The (10-11) surface of corundum-type V2O3 [R-3c] (7.9 Å film) was studied in TM, where its mean density of states in a window of roughly ±0.2 eV centred on EF equals 0.323 states/eV per atom, its spin polarization near the Fermi level equals 37.81 % and its maximum atom-resolved spin moment equals 2.018 μ_B. Co2Pt [I4/mmm] was studied in OFR2, where its mean density of states in a window of roughly ±0.4 eV centred on EF equals 0.974 states/eV per atom, its spin polarization near the Fermi level equals -58.48 % and its maximum atom-resolved spin moment equals 1.814 μ_B. A tantalum-for-scandium substitution (Ta_Sc) in full-Heusler ScPd2Sn (1 of 8 replaced) was studied in hybrid DFT (HSE06) (remark: doubtful: it includes the strain energy of another functional's geometry), where its substitution energy equals 2.2 eV. Within hybrid DFT (HSE06), the (001) surface plane of MoIr2 [Cmcm, orthorhombic] (thickness t = 10.9 Å) is found to have a calculated band-gap energy of 0.0 eV. Within DFT (r2SCAN), Sc2Mo2B3 [P-1, triclinic] is found to have a cell length a of 3.344 Å, a b-axis length of 5.522 Å, a lattice parameter c of 5.835 Å, a crystal density of 5.254 g/cm^3, an average nearest-neighbour interatomic distance of 2.201 Å and a mean separation ⟨d⟩ between boron and its 2 closest neighbors of 2.118 Å. Within LDA+U, a cadmium-for-titanium substitution (Cd_Ti) in TiRuO3 [P21/m, monoclinic] (1 of 8 replaced) (remark: doubtful: a missing or small moment may come from starting with too little spin, or none) is found to have a calculated widest gap in the density of states around EF of 0.763 eV and a calculated highest occupied to lowest unoccupied eigenvalue gap of 0.000 eV. A cobalt-for-tin substitution (Co_Sn) in NiAs-type IrSn [P63/mmc, hexagonal] (16.7% Co doping) was studied in hybrid DFT (HSE06), where its mean density of states in a window of roughly ±0.4 eV centred on EF equals 0.291 states/eV per atom, its spin polarization near the Fermi level equals -4.21 %, its total magnetization of the cell equals 2.887 μ_B and its maximum atom-resolved spin moment equals 2.656 μ_B. The (11-20) surface plane of La2GaTe [R-3m, rhombohedral] (thickness t = 6.5 Å) was studied in DFT (r2SCAN), where its E_surf equals 0.9 J/m².